hafnium dioxide, (100) film, with a thickness of about 8 Å by HSE06@PBE => ionization energy 8.40 eV
β-Ti3Au in #223, point defect Cu_Au, 1 of 8 replaced by WC (remark: doubtful: it includes the strain energy of another functional's geometry) => substitution energy 1.38 eV
anatase titania in #141, (100) surface, 7.6 Å thin film by PBEsol (remark: doubtful: it includes the strain energy of another functional's geometry) => surface energy 0.63 J/m2; vs expt.: TiO2 (anatase, I41/amd): mean surface energy 0.74 J/m² (anhydrous surface)
Ti1 W2 in #65, (010) surface, 13.5 Å thin film by r2SCAN => density of states within about 0.2 eV of the Fermi level 0.986 states/eV per atom
Bi1 Sb1 Te3, neutral point defect Bi_Te (next to 2 Bi and 1 Sb) in a sheet, 20-atom supercell, referenced to the pure elements by SCAN (remark: doubtful: it includes the strain energy of another functional's geometry) => formation energy 1.11 eV
Cd1 Hg1 S1 Se1 in #160 by PET-OMAD-S (machine-learned potential) => volume 26.7 Å³/atom
Br6 Ge1 Zn1 in #146, sheet, 2-layer stack by HSE06@PBE (remark: doubtful: the reference from which the result counts may be unsound) => electron affinity 5.33 eV
Br1 P1 Zn2 in #160, sheet, 4-layer stack by PBE+D3(BJ) => mean distance to the nearest neighbour 2.363 Å, height between the outermost atoms 24.05 Å, mean spacing of the layers 6.804 Å